[HSE06] diamond cubic elemental silicon, (Va_{Si} + As_{Si}) complex, net spin 1 μB at charge 0 and 0 μB at charge -1 (remark: the spin is unsure): mass-weighted structural difference ΔQ = (Σ mi ΔR_i²)^½ between charge states 0 and -1 = 4.30 amu^½ Å, max. atomic displacement, 0/-1 = 0.43 Å
[HSE06] monoclinic zirconium(IV) oxide [P21/c, no. 14], Te_{O}, on the O site with 3 Zr neighbours at a mean 2.09 Å, net spin 1 μB at charge +3 and 0 μB at charge +2, in a metastable form at charge +3 (remark: it has rearranged away from the named sites; one charge is never the lowest (negative U)): mass-weighted structural difference ΔQ = (Σ mi ΔR_i²)^½ between charge states +3 and +2 = 2.29 amu^½ Å, max. atomic displacement, +3/+2 = 0.22 Å
[HSE06] m-hafnium(IV) oxide, (N_{i} + H_{i}) complex, net spin 1 μB at charge +1 and 0 μB at charge 0, in a metastable form at charge +1 (remark: one charge is never the lowest (negative U)): mass-weighted structural difference ΔQ = (Σ mi ΔR_i²)^½ between charge states +1 and 0 = 4.33 amu^½ Å, max. atomic displacement, +1/0 = 0.46 Å
[DD-r2SCAN] wurtzite aluminium nitride, Ge_{N}, net spin 2 μB at charge +1 and 1 μB at charge 0: mass-weighted structural difference ΔQ = (Σ mi ΔR_i²)^½ between charge states +1 and 0 = 1.70 amu^½ Å, max. atomic displacement, +1/0 = 0.23 Å